First-principles data

According to r2SCAN, the (100) surface of BaMo3O10 (barium molybdenum oxide) (P2_1/c, #14) (terminated by 2 O over O, from the bulk band edges) has a conduction band minimum below the vacuum level of 4.86 eV.